MgIn<sub>2</sub>SnN<sub>4</sub> (Pmn2<sub>1</sub>), gap: HSE06, wavelength: 193, period: 100, width: 30, height: 150 | Meep, on r2SCAN with the gap of HSE06 | wire-grid extinction ratio at 193 nm 52.0 dB | wire-grid transmittance at 193 nm 28 %
PbGeO<sub>3</sub> (R-3) | Meep, on r2SCAN+rVV10 with the gap of HSE06 | wire-grid extinction ratio at 193 nm 30.1 dB | wire-grid transmittance at 193 nm 28 %
Cu<sub>2</sub>Ta<sub>4</sub>O<sub>11</sub> (C2/c) | Meep, on r2SCAN+U with the gap of HSE06 | wire-grid extinction ratio at 193 nm 39.3 dB | wire-grid transmittance at 193 nm 26 %
Sr2Pr3Nb3O14 (C2) | Meep, on r2SCAN with the gap of HSE06 | wire-grid extinction ratio at 193 nm 46.3 dB | wire-grid transmittance at 193 nm 28 %
Mg3Se4 (P-3m1), gap: G0W0, wavelength: 193, period: 100, width: 30, height: 150 | Meep, on r2SCAN+rVV10 with the gap of G0W0 from r2SCAN | wire-grid extinction ratio at 193 nm 35.8 dB | wire-grid transmittance at 193 nm 13 %
Al<sub>3</sub>Ti<sub>4</sub>Ta<sub>2</sub>NbO<sub>20</sub> (Cm), gap: HSE06, wavelength: 193, period: 100, width: 28, height: 150 | Meep, on r2SCAN with the gap of HSE06 | wire-grid extinction ratio at 193 nm 42.1 dB | wire-grid transmittance at 193 nm 33 %
ReN3 (Pmmn) | Meep, on r2SCAN | wire-grid extinction ratio at 193 nm 28.4 dB | wire-grid transmittance at 193 nm 28 %
β-MnS | Meep, on r2SCAN+rVV10 with the gap of HSE06 | wire-grid extinction ratio at 193 nm 18.1 dB | wire-grid transmittance at 193 nm 38 %
SrMgNiH<sub>4</sub> (P2<sub>1</sub>3) | Meep, on r2SCAN with the gap of HSE06 | wire-grid extinction ratio at 193 nm 12.8 dB | wire-grid transmittance at 193 nm 46 %
ScGaNb<sub>2</sub>O<sub>8</sub> (Cm) | Meep, on r2SCAN with the gap of HSE06 | wire-grid extinction ratio at 193 nm 45.7 dB | wire-grid transmittance at 193 nm 17 %
Al4Ti3SnTa2Nb2O24 (Pm), gap: G0W0, wavelength: 193, period: 100, width: 30, height: 150 | Meep, on r2SCAN with the gap of G0W0 from r2SCAN | wire-grid extinction ratio at 193 nm 38.7 dB | wire-grid transmittance at 193 nm 26 %
Co<sub>4</sub>Mn<sub>19</sub>S<sub>14</sub> (P-4m2), gap: HSE06, wavelength: 193, period: 100, width: 30, height: 150 | Meep, on r2SCAN | wire-grid extinction ratio at 193 nm 29.7 dB | wire-grid transmittance at 193 nm 29 %
Ba<sub>2</sub>La<sub>2</sub>MgTi<sub>3</sub>O<sub>12</sub> (R-3) | Meep, on r2SCAN with the gap of HSE06 | wire-grid extinction ratio at 193 nm 32.3 dB | wire-grid transmittance at 193 nm 30 %
Mg2Hg2Te3I2 (I-4m2), gap: HSE06, wavelength: 193, period: 100, width: 30, height: 150 | Meep, on r2SCAN with the gap of HSE06 | wire-grid extinction ratio at 193 nm 30.5 dB | wire-grid transmittance at 193 nm 27 %
Y<sub>2</sub>AlTeSeBr<sub>3</sub>Cl<sub>2</sub> (Pcc2) | Meep, on r2SCAN with the gap of HSE06 | wire-grid extinction ratio at 193 nm 48.1 dB | wire-grid transmittance at 193 nm 28 %
Y<sub>2</sub>HPO<sub>2</sub> (Cmcm) | Meep, on r2SCAN+D4 with the gap of HSE06 | wire-grid extinction ratio at 193 nm 38.4 dB | wire-grid transmittance at 193 nm 27 %
Mg<sub>5</sub>ZrTa<sub>2</sub>N<sub>8</sub> (P1) | Meep, on r2SCAN with the gap of HSE06 | wire-grid extinction ratio at 193 nm 39.6 dB | wire-grid transmittance at 193 nm 28 %
CaPd<sub>3</sub>O<sub>4</sub> (Pm-3n) | Meep, on r2SCAN | wire-grid extinction ratio at 193 nm 25.7 dB | wire-grid transmittance at 193 nm 28 %
Mg2Ga2TeSeBr4 (R3m), gap: HSE06, wavelength: 193, period: 100, width: 30, height: 150 | Meep, on r2SCAN+rVV10 with the gap of HSE06 | wire-grid extinction ratio at 193 nm 32.7 dB | wire-grid transmittance at 193 nm 29 %
hexagonal perovskite Ba<sub>5</sub>Ta<sub>4</sub>O<sub>15</sub> | Meep, on r2SCAN with the gap of HSE06 | wire-grid extinction ratio at 193 nm 22.3 dB | wire-grid transmittance at 193 nm 25 %
NaSrCaGeN<sub>3</sub> (C2/m) | Meep, on r2SCAN with the gap of HSE06 | wire-grid extinction ratio at 193 nm 60.8 dB | wire-grid transmittance at 193 nm 28 %
Mg2CrTa2O8 (P-1) | Meep, on r2SCAN+U with the gap of HSE06 | wire-grid extinction ratio at 193 nm 6.8 dB | wire-grid transmittance at 193 nm 62 %
MgAs<sub>2</sub>Br<sub>2</sub> (R-3m) | Meep, on r2SCAN with the gap of HSE06 | wire-grid extinction ratio at 193 nm 25.8 dB | wire-grid transmittance at 193 nm 29 %
Mg<sub>2</sub>ZnN<sub>2</sub> (I4/mmm), gap: HSE06, wavelength: 193, period: 100, width: 30, height: 150 | Meep, on PBEsol with the gap of HSE06 | wire-grid extinction ratio at 193 nm 46.7 dB | wire-grid transmittance at 193 nm 27 %